Calculated properties

Task: estimate the rev-vdW-DF2 result for SnMoSe4 [P-6m2].
Answer: density of states within about 0.2 eV of the Fermi level 0.329 states/eV per atom

Task: estimate the PBE result for Sr2Zn4TlIn [R-3m].
Answer: density of states within about 0.2 eV of the Fermi level 0.348 states/eV per atom

Q: What does BLYP give for TaW7 [C2/m] (-2.25% (001) biaxial strain)?
A: The density of states within about 0.2 eV of the Fermi level is 0.423 states/eV per atom.

Task: estimate the PBEsol result for WMn2Sn [Fm-3m] (remark: doubtful).
Answer: density of states within about 0.2 eV of the Fermi level 0.334 states/eV per atom

Task: estimate the LDA result for Cr4AlSnC2 [P-6m2].
Answer: density of states within about 0.2 eV of the Fermi level 0.939 states/eV per atom, spin polarisation near the Fermi level -9.37 % and largest spin moment on one atom 0.680 μB

Task: estimate the LDA result for WMoO2S2 [P-6m2].
Answer: density of states within about 0.2 eV of the Fermi level 0.116 states/eV per atom

Task: estimate the WC result for LaPdSn [F-43m].
Answer: density of states within about 0.2 eV of the Fermi level 1.727 states/eV per atom and mean Fermi velocity 1.873 10⁵ m/s

Task: estimate the PW91 result for MnP-type PdGe [Pnma] (+1% strain applied along the [100] axis).
Answer: density of states within about 0.2 eV of the Fermi level 0.278 states/eV per atom

Q: What does AM05 give for TiMoN2 [P63/mmc]?
A: The density of states within about 0.2 eV of the Fermi level is 0.578 states/eV per atom.

Task: estimate the r2SCAN result for Au3In2Sn [C2/m].
Answer: density of states within about 0.2 eV of the Fermi level 0.269 states/eV per atom

Q: What does optB88-vdW give for HfW2Ge3Si3 [I4mm] (keeping the VW2Ge3Si3 lattice)?
A: The density of states within about 0.2 eV of the Fermi level is 0.212 states/eV per atom.

Q: What does PBE give for Li3Al [I4/mmm]?
A: The density of states within about 0.2 eV of the Fermi level is 0.397 states/eV per atom and the mean Fermi velocity is 6.648 10⁵ m/s.

Q: What does r2SCAN give for CoAgAl2 [P4/mmm] (-3.6% biaxial strain in the (001) plane, other dimensions held)?
A: The density of states within about 0.2 eV of the Fermi level is 0.248 states/eV per atom, the mean Fermi velocity is 8.404 10⁵ m/s, the spin polarisation near the Fermi level is 31.99 % and the largest spin moment on one atom is 0.606 μB.

Q: What does WC give for a freestanding sheet of FeOCl (remark: not the ground state)?
A: The density of states within about 0.2 eV of the Fermi level is 0.858 states/eV per atom, the spin polarisation near the Fermi level is -32.55 % and the largest spin moment on one atom is 3.659 μB.

Q: What does PBE+D3(BJ) give for NbMoSSe3 [P3m1]?
A: The density of states within about 0.2 eV of the Fermi level is 0.487 states/eV per atom.

Task: estimate the rev-vdW-DF2 result for LiAuMoCl6 [R3].
Answer: density of states within about 0.2 eV of the Fermi level 0.550 states/eV per atom, spin polarisation near the Fermi level 100 % and largest spin moment on one atom 1.655 μB

Task: estimate the LDA result for WMo2 [P-3m1] (+3.6% (0001) biaxial strain, out-of-plane dimension fixed).
Answer: density of states within about 0.2 eV of the Fermi level 0.618 states/eV per atom and mean Fermi velocity 6.755 10⁵ m/s

Q: What does PBE give for MnMoCS [P-6m2]?
A: The density of states within about 0.2 eV of the Fermi level is 0.828 states/eV per atom, the spin polarisation near the Fermi level is 9.76 % and the largest spin moment on one atom is 2.382 μB.

Q: What does PBE+SOC give for Ti4InAlC2 [P-6m2] (+3% (0001) biaxial strain)?
A: The density of states within about 0.2 eV of the Fermi level is 0.325 states/eV per atom.

Task: estimate the PBE result for rock-salt ScAs [Fm-3m].
Answer: density of states within about 0.2 eV of the Fermi level 0.136 states/eV per atom

Q: What does r2SCAN give for Mo2N [R-3m]?
A: The density of states within about 0.2 eV of the Fermi level is 0.540 states/eV per atom and the mean Fermi velocity is 4.069 10⁵ m/s.

Task: estimate the LAK result for AgIn2 [P6/mmm] (remark: doubtful).
Answer: density of states within about 0.2 eV of the Fermi level 0.404 states/eV per atom

Q: What does PBE give for Sr2RhO2S2 [Imm2] (-1.5% uniaxial strain along [001])?
A: The density of states within about 0.2 eV of the Fermi level is 0.477 states/eV per atom, the spin polarisation near the Fermi level is -54.06 %, the largest spin moment on one atom is 0.382 μB, the energy relative to the unstrained cell is 1.919 meV/atom and the uniaxial stress, positive in tension is -2.060 GPa.

Q: What does RPBE give for Hf2NbO6 [P-3m1] (-1.5% strain applied along the [1-100] axis)?
A: The density of states within about 0.2 eV of the Fermi level is 0.658 states/eV per atom.